1. brannerite UTi$_2$O$_6$: r2SCAN+U (remark: the magnetic order is undecided) maximum local moment m$_{max}$ 1.68 Bohr magnetons, μ_0M_s 0.21 T, magnetic energy difference ΔE = E$_{other}$ − E$_{FM}$ (lowest-energy other order) 0.0 meV per magnetic atom
2. Mg$_3$InN$_3$ [P4$_2$/nmc]: DFT (r2SCAN) formation energy per atom -0.6 eV/atom
3. BaFe$_3$AsO$_7$ [R$\bar{3}$m]: r2SCAN+U shear modulus G 20 GPa, modulus of elasticity 54 GPa
4. RbPO3 [Cmcm], (110) surface: DFT (r2SCAN) surface energy σ 0.0 J/m2
5. CoGaGe$_2$ [R$\bar{3}$m]: DFT (r2SCAN) net magnetic moment μ 0.0 μB per atom
6. In3AsS6 [P41212]: r2SCAN+rVV10 density 4.28 g/cm³, signed distance to the hull of all other phases (positive above) 26 meV atom⁻¹, cohesive energy E$_c$ 3.54 eV/atom
7. Y$_5$B [Cmcm]: DFT (r2SCAN) theoretical band gap E$_g$ 0.0 eV
8. Mg$_8$CuAs$_6$ [P31m]: DFT (r2SCAN) bulk modulus 59 GPa
9. VCr$_3$B$_8$ [R$\bar{3}$m]: DFT (r2SCAN) maximum local moment m$_{max}$ 0.81 Bohr magnetons, μ_0M_s 0.00 T, absolute value of the spin polarization at E$_F$ 0.00 %, magnetic energy difference ΔE = E$_{other}$ − E$_{FM}$ (lowest-energy other order) -13 meV per magnetic atom
10. HfNbMn$_3$Zn(21$\bar{3}$0) slab [P6$_3$mc]: DFT (r2SCAN) work function 3.8 eV
11. Co2Fe6VO8(PO4)3 [Pm]: r2SCAN+U atomic volume 11 Å³/atom
12. V3O5 [P21/c]: r2SCAN+U magnetic energy difference ΔE = E$_{other}$ − E$_{FM}$ (lowest-energy other order) 7 meV per magnetic atom
13. CoTa$_2$O$_7$ [I$\bar{4}$m2], double counting: following, bands: r2scan, kelvin: 600: r2SCAN+DMFT at 600 K magnetic-ion PDOS normalized to the total DOS at the poorer DMFT gap edge (0 when the gap is absent or determined by a wide band) 0.00 %
14. NaLiTi$_2$H$_2$F$_{12}$ [C2/c]: DFT (r2SCAN) atomic volume 13 Å³/atom
15. Ti$_2$Fe$_2$Co$_2$SnGe [P$\bar{4}$m2]: DFT (r2SCAN) bulk modulus 165 GPa
16. Mg$_4$VO$_5$ [C2/c]: r2SCAN+U net magnetic moment μ 0.0 μB per atom
17. Sr$_5$P$_2$O$_2$ [Ima2]: DFT (r2SCAN) atomic volume 26 Å³/atom
18. Ga$_2$GeO$_5$ [P2/m]: DFT (r2SCAN) theoretical smallest direct gap 2.73 eV
19. CoPdZrO$_6$ [P312]: r2SCAN+U theoretical smallest direct gap 1.12 eV
20. chalcopyrite zinc tin nitride: r2SCAN+rVV10 density 6.57 g/cm³, signed distance to the hull of all other phases (positive above) 7 meV atom⁻¹, cohesive energy E$_c$ 3.80 eV/atom
21. SrFe$_4$Si$_2$P$_2$ [I4/mmm]: DFT (r2SCAN) maximum local moment m$_{max}$ 1.05 Bohr magnetons, μ_0M_s 0.00 T, absolute value of the spin polarization at E$_F$ 0.00 %, magnetic energy difference ΔE = E$_{other}$ − E$_{FM}$ (lowest-energy other order) -186 meV per magnetic atom
22. Ti$_4$Te$_5$ [C2/m]: r2SCAN+rVV10 (remark: the magnetic order is undecided) maximum local moment m$_{max}$ 1.29 Bohr magnetons, μ_0M_s 0.21 T, absolute value of the spin polarization at E$_F$ 77 %, magnetic energy difference ΔE = E$_{other}$ − E$_{FM}$ (lowest-energy other order) -7 meV per magnetic atom
23. Co2VO5 [C2/c]: r2SCAN+U theoretical smallest direct gap 0.72 eV
24. NiAuO2(NO3) [P-1]: r2SCAN+rVV10 density 6.10 g/cm³, signed distance to the hull of all other phases (positive above) 100 meV atom⁻¹, cohesive energy E$_c$ 3.91 eV/atom, density of states at the Fermi level 0.04 per eV per atom
25. NaSrP [P4/nmm], type: half-Heusler: BEEF-vdW relative total energy ΔE of the half-Heusler structure -19 meV atom⁻¹
26. SrCaZrTe$_4$ [P2/m]: DFT (r2SCAN) shear modulus G 18 GPa, modulus of elasticity 45 GPa
27. Mn$_2$GaSi [P312]: DFT (r2SCAN) maximum local moment m$_{max}$ 3.72 Bohr magnetons, μ_0M_s 0.99 T, absolute value of the spin polarization at E$_F$ 21 %, magnetic energy difference ΔE = E$_{other}$ − E$_{FM}$ (lowest-energy other order) -24 meV per magnetic atom
28. Ca5VP4 [P3m1]: DFT (r2SCAN) net magnetic moment μ 0.0 μB per atom
29. Zn$_2$MnWS$_6$ [C2/m]: r2SCAN+rVV10 net magnetic moment μ 0.0 μB per atom
30. La$_2$PNSe$_4$ [P2$_1$/c]: r2SCAN+rVV10 density 5.16 g/cm³, signed distance to the hull of all other phases (positive above) 161 meV atom⁻¹, cohesive energy E$_c$ 4.92 eV/atom
31. KZn₂Po₂ [C2/m]: DFT (r2SCAN) formation energy per atom -0.5 eV/atom
32. BiRh$_2$O$_6$ [Pnnm]: DFT (r2SCAN) net magnetic moment μ 0.1 μB per atom